Calculated properties

Task: estimate the the study of adsorption in HSE06 (starting from r2SCAN+rVV10's structures) result for the (100) surface of ZnCoSe2 (I-42d) (slab: large).
Answer: ΔE_ads(CO) at the HSE06 level -0.16 eV

Task: estimate the DFT-r2SCAN result for the (110) AlZrCo2 surface (#225).
Answer: workfunction 4.13 eV

Task: estimate the DFT-PBEsol result for the (10-16) BeNi2Ta surface (#194) (no spin).
Answer: workfunction 4.29 eV

Q: What does r2SCAN+rVV10 give for NbTe4 (P4/mcc)?
A: The modulus of elasticity in shear is 25 GPa and the elastic modulus (E) is 63 GPa.